compound & space group & functional & remark & density [g/cm³] & lattice constant a [Å] & lattice constant c [Å] & mean distance from the Bi site to its 6 nearest neighbours [Å] \\
\hline
MnBi2O6 & P-31m, No. 162 & r2SCAN meta-GGA & not the ground state & 8.375 & 5.477 & 4.342 & 2.233 \\